Bi2RhCa6 (P-62m, no. 189) / r2SCAN+rVV10 / Fermi-level DOS projected onto Ca 3d orbitals (per eV per Ca atom) 0.19 / Fermi-level DOS projected onto Rh 4d orbitals (per eV per Rh atom) 0.056 / Fermi-level DOS projected onto Bi 6s orbitals (per eV per Bi atom) 0.014 / Fermi-level DOS projected onto Bi 6p orbitals (per eV per Bi atom) 0.11
AuPt2Zr (I4/mmm, no. 139) / r²SCAN / Fermi-level DOS projected onto Zr 4d orbitals (per eV per Zr atom) 0.52 / Fermi-level DOS projected onto Pt 5d orbitals (per eV per Pt atom) 0.11 / Fermi-level DOS projected onto Au 5d orbitals (per eV per Au atom) 0.073
AlGa2Zn4 (R-3m, no. 166) / r²SCAN / Fermi-level DOS projected onto Zn 3d orbitals (per eV per Zn atom) 0.008 / Fermi-level DOS projected onto Ga 4s orbitals (per eV per Ga atom) 0.093 / Fermi-level DOS projected onto Ga 4p orbitals (per eV per Ga atom) 0.25 / Fermi-level DOS projected onto Al 3p orbitals (per eV per Al atom) 0.26
RuCoBaP2 (I-4m2, no. 119) / r²SCAN / Fermi-level DOS projected onto Ba 5d orbitals (per eV per Ba atom) 0.33 / Fermi-level DOS projected onto Co 3d orbitals (per eV per Co atom) 0.38 / Fermi-level DOS projected onto Ru 4d orbitals (per eV per Ru atom) 0.31 / Fermi-level DOS projected onto P 3p orbitals (per eV per P atom) 0.19
NiNb2Te5 (Cmcm, no. 63) / r2SCAN+rVV10 / Fermi-level DOS projected onto Ni 3d orbitals (per eV per Ni atom) 0.27 / Fermi-level DOS projected onto Nb 4d orbitals (per eV per Nb atom) 0.45 / Fermi-level DOS projected onto Te 5s orbitals (per eV per Te atom) 0.005 / Fermi-level DOS projected onto Te 5p orbitals (per eV per Te atom) 0.14
AlMoW2 (Ama2, no. 40) / r²SCAN / Fermi-level DOS projected onto W 5d orbitals (per eV per W atom) 0.45 / Fermi-level DOS projected onto Mo 4d orbitals (per eV per Mo atom) 0.54 / Fermi-level DOS projected onto Al 3p orbitals (per eV per Al atom) 0.16
In2ZnRh2 (Immm, no. 71) / r²SCAN / Fermi-level DOS projected onto Rh 4d orbitals (per eV per Rh atom) 0.37 / Fermi-level DOS projected onto Zn 3d orbitals (per eV per Zn atom) 0.011 / Fermi-level DOS projected onto In 5s orbitals (per eV per In atom) 0.054 / Fermi-level DOS projected onto In 5p orbitals (per eV per In atom) 0.28
In8FeY2 (P4/mmm, no. 123) / r²SCAN / Fermi-level DOS projected onto Y 4d orbitals (per eV per Y atom) 0.42 / Fermi-level DOS projected onto Fe 3d orbitals (per eV per Fe atom) 0.84 / Fermi-level DOS projected onto In 5s orbitals (per eV per In atom) 0.063 / Fermi-level DOS projected onto In 5p orbitals (per eV per In atom) 0.19
Cu2RhNi (C2/m, no. 12) / r²SCAN / Fermi-level DOS projected onto Ni 3d orbitals (per eV per Ni atom) 1.27 / Fermi-level DOS projected onto Rh 4d orbitals (per eV per Rh atom) 1.40 / Fermi-level DOS projected onto Cu 3d orbitals (per eV per Cu atom) 0.24
Cu3MnCr8Se16 (R3m) / r²SCAN / Fermi-level DOS projected onto Cu 3d orbitals (per eV per Cu atom) 0.39 / Fermi-level DOS projected onto Mn 3d orbitals (per eV per Mn atom) 0.16 / Fermi-level DOS projected onto Cr 3d orbitals (per eV per Cr atom) 0.22 / Fermi-level DOS projected onto Se 4p orbitals (per eV per Se atom) 0.38
WNiPt6 (I4/mmm) / r²SCAN / Fermi-level DOS projected onto W 5d orbitals (per eV per W atom) 0.67 / Fermi-level DOS projected onto Ni 3d orbitals (per eV per Ni atom) 0.68 / Fermi-level DOS projected onto Pt 5d orbitals (per eV per Pt atom) 0.55
Ti2Ta4C3P3 (C2/c) / r²SCAN / Fermi-level DOS projected onto Ti 3d orbitals (per eV per Ti atom) 0.49 / Fermi-level DOS projected onto Ta 5d orbitals (per eV per Ta atom) 0.34 / Fermi-level DOS projected onto C 2p orbitals (per eV per C atom) 0.044 / Fermi-level DOS projected onto P 3p orbitals (per eV per P atom) 0.065